First-principles data

The (111) surface of AlN [F-43m] (20.2 Å slab, with a stepped cut in a cell of 6.18 × 6.18 Å at 60°, on one of the slab's two faces, for the Al atom 1.24 Å below the outermost atom) was studied in DFT (r2SCAN) (remark: may depend on the slab's thickness), where its Bader effective charge Q equals 2.42 e and its minimum Al-N distance equals 1.949 Å.
Within DFT (r2SCAN), S on O's site next to Y on Hf's site in monoclinic HfO2 [P21/c] (charge +1, on the O site with 3 Hf at 2.04 to 2.14 Å) (remark: such values missed their lab check, which had only other elements) is found to have an initial-state chemical shift of the hafnium 4f binding energy for one atom 2.6 Å from the centre of the defect, referenced to the perfect lattice of 0.25 eV, an initial-state chemical shift of the hafnium 4f binding energy for one atom 2.7 Å from the centre of the defect, referenced to the perfect lattice of 0.19 eV, an initial-state chemical shift of the hafnium 4f binding energy for one atom 3.4 Å from the centre of the defect, referenced to the perfect lattice of 0.23 eV, an initial-state chemical shift of the hafnium 4f binding energy for one atom 3.7 Å from the centre of the defect, referenced to the perfect lattice of 0.30 eV and an initial-state chemical shift of the hafnium 4f binding energy for one atom 4.0 Å from the centre of the defect, referenced to the perfect lattice of 0.41 eV.
The Ge–Ge complex (Ge_Y–Ge_Y) in cubic yttrium oxide [Ia3̄, #206] (charge -1, spin 1/2, on the Y site with 6 O at a mean 2.28 Å and the Y site with 6 O at a mean 2.28 Å, about C1 symmetry, nucleus: O with 3 Y at 2.15 to 2.24 Å, 2.86 Å from the atom with the most spin) was studied in r²SCAN on HSE06 geometries (remark: this charge is never the stable one), where its oxygen-17 quadrupole coupling constant (QCC) equals -2.04 MHz and its spin-up minus spin-down electron count in the atom's Voronoi cell equals 0.103 electrons.
An H atom (neighbours Ga at 1.67 Å (which has 3 O), Ga at 1.69 Å (3 O); nearest O at 2.50 and 2.61 Å) at an O vacancy holding one H (charge +1; as H on metal; the missing O was bonded to 2 Ga; nearest metals Ga at 1.8 Å, Ga at 2.0 Å, Ga at 2.7 Å, In at 3.3 Å and In at 3.6 Å) in amorphous ternary oxide containing indium and gallium in a mole ratio of 1 to 2 was studied in DFT (r2SCAN) (remark: such values missed their lab check, which had only other elements; a learned potential made the glass), where its quadrupolar coupling C_Q(²H) equals 0.088 MHz and its asymmetry parameter η of the electric field gradient tensor equals 0.24.
An O atom (bonded to 3 In; 3.74 Å from the defect) at interstitial H (charge +1; as a hydroxyl; nearest metals Zn at 2.4 Å, In at 2.6 Å, In at 2.7 Å, In at 2.7 Å and Zn at 3.0 Å) in amorphous ternary oxide containing indium and zinc in a mole ratio of 2 to 1 was studied in HSE06 on r²SCAN geometries (remark: such values missed their lab check; a learned potential made the glass; includes a lasting rearrangement of the glass), where its ¹⁷O quadrupolar coupling constant C_Q equals 5.40 MHz.
A Rh substitutional on Ga in wurtzite gallium nitride [P6₃mc, #186] (charge 0, spin 1, about C3v symmetry, nucleus: Ga with 4 N at 1.92 to 1.95 Å, 3.22 Å from the atom with the most spin, mean of 6 alike) was studied in r²SCAN on HSE06 geometries (remark: the isotropic part lacks core polarization; in a test radical the isotropic part was over 25% off the all-electron value), where its Fermi contact term for ⁶⁹Ga equals 3.61 MHz and its dipolar hyperfine coupling T(⁶⁹Ga) (A∥ = A_iso + 2T) equals -1.17 MHz.
an adsorbed Co_2 cluster on clean Si₀.₅Ge₀.₅(100) with buckled p(2×2) dimer rows (most stable isomer identified, with any surface reaction) was studied in r²SCAN+rVV10 (remark: this method missed its lab check; an atom lies within the surface; it reacts with the surface, and a lower structure may well be missing; the reference is hcp Co, though this method puts fcc lower), where its formation energy per atom relative to the bulk metal equals 0.37 eV.
a graphene-supported single Na adatom was studied in r²SCAN+rVV10, where its distance to the closest C atom at the transition state for the easiest surface hop equals 2.54 Å, its elevation above the unadsorbed surface's outermost atom at the activated state of the easiest hop equals 2.37 Å, its Bader charge at the transition state of the lowest-barrier hop equals 0.74 e and its magnitude of the adatom's Hirshfeld magnetic moment (spin only) at the easiest hop's transition state equals 0.21 μB.
Within DFT (r2SCAN), the Sc–vacancy complex (Sc_Si–Va_Si) in 4H-silicon carbide (Si(k) and Si(k) sites, total magnetization 2 μ_B (q = -1) and 3 μ_B (q = -2), metastable structure at q = -2) (remark: the same atoms are lower as another defect; the spin is unsure; a lower electronic state was found; the pair isn't bound at some charges; such energies were too low in their lab check) is found to have a vertical absorption energy for exciting an electron from the defect at charge -2 to the conduction band of 1.49 eV and a vertical transition energy for radiative hole capture, initial charge state -2 of 1.12 eV.
A freestanding (0001) thin film (t = 1.19 nm) of cobalt (Co) [P6₃/mmc, #194] (6-atomic-layer slab, ordered N adsorption on the top side at a coverage of 9.6 × 10¹⁴ atoms/cm²) was studied in r²SCAN on rescaled PBEsol geometries (remark: not checked against measurements), where its adsorption energy per N atom relative to ½ N₂ (negative = bound, no ZPE) equals 0.30 eV.
Cd impurity in RuTi [Pm3̄m, #221] (chemical-potential range limited by precipitation of the pure elements or by vacancies forming spontaneously, without other compounds as competing phases) was studied in DFT (r2SCAN) (remark: this method missed its lab check; may not be converged with the cell's size; this route is in doubt), where its Q (V_Ti mechanism, equilibrium, Ru-rich, from the most stable site) equals 4.92 eV and its equilibrium Ea for Ti-vacancy-assisted diffusion from the ground-state site, Ti-rich equals 7.70 eV.
A Zn atom (bonded to 4 O; 3.90 Å from the defect) at interstitial H (charge -1; as H on metal; nearest metals Zn at 1.6 Å, Zn at 1.7 Å, Ga at 3.2 Å, Ga at 3.2 Å and Ga at 3.5 Å) in amorphous Ga-Zn oxide (Ga:Zn = 1:1) was studied in LAK on r²SCAN geometries (remark: such values missed their lab check; a learned potential made the glass; usually not the lowest form at this charge; includes a lasting rearrangement of the glass), where its ⁶⁷Zn quadrupolar coupling constant C_Q equals 25.5 MHz.
Within B3LYP-D4/C-PCM, the second transition state in the aqueous cleavage of the Si-N bond of Si(OSi(OH)3)(OH)2-NHSiH3 (a cluster model of nitride with silica on it) by OH⁻ with N(CH3)4⁺ (3 further explicit waters, etchant at 1 mol/L, its parts already together, associative path; at this point: H transfer) is found to have a silicon–nitrogen separation along the bond to the leaving group of 1.916 Å and an abs(ν_imag) of 810 cm⁻¹.
Within HISS, an O vacancy with 2 N in place of 2 O beside it near the interface of amorphous HfO2 on monolayer WS2 (within non-crystalline HfO₂, 1.1 Å from interface no. 1) (remark: one site in one model; shallow levels aren't counted; involves a charge at which two N have bonded as N2 or its anion; the defect moves or rebonds away from this site; includes a wider rearrangement of the stack) is found to have a stable charge q (EF at the ML WS₂ VBM) of 6 e and a thermodynamically stable charge state q at EF = Ec of monolayer WS₂ of 0.00 e.
An In atom (bonded to 3 C, and to O of the surface) of intact adsorbed InMe3 on hydroxylated α-quartz SiO₂(101̄0) with 7.6 vicinal silanol groups per nm² (adsorbate coverage of 0.76 per nm²) was studied in HSE06 ΔSCF on r²SCAN+rVV10 geometries (remark: its lab check passed, but had no case like this; its calibration, in a metal, may not carry over), where its binding energy Eb of the indium 3d5/2 level with respect to the vacuum level of the surface without adsorbates (calibrated to one measured line) equals 449.55 eV.
Within PBEsol ΔSCF on r²SCAN+rVV10 geometries, a C atom (in a molecule with no bond to the surface; bonded to 2 H and 2 C; one of 2 alike) of intact adsorbed (benzene)(1,3-cyclohexadiene)ruthenium on hydroxylated α-Al₂O₃ (0001) facet with bridge-bonded OH at a surface concentration of 15.3/nm² (adsorbate coverage of 0.73 per nm²) (remark: its lab check passed, but had no case like this) is found to have a binding energy Eb of the carbon 1s level with respect to the vacuum level of the surface without adsorbates (calibrated to one measured line) of 289.10 eV.